Calculated properties

otherwise unpassivated AlN(10-10) surface, reaction H2O(g) + Cl* → OH* + HCl(g) (exchange with a surface group; the molecule's H atom bonds to the surface group's Cl atom, and the rest of the molecule stays on the surface) at a surface Al atom, adjacent N-H group, surface supercell of 1.23 nm² | transition-state theory on rev-vdW-DF2//r²SCAN+rVV10 (remark: not checked against measurements; a barrierless path may exist; the products lie above the transition state; the saddle may be that of another motion) | log10(rate/s⁻¹) per free site from the gas at 1 Torr, 1100 °C 2.1 | log10(rate/s⁻¹) per free site from the gas at 1 Torr, 1350 °C 2.4 | log10(rate/s⁻¹) per free site from the gas at 1 Torr, 1600 °C 2.6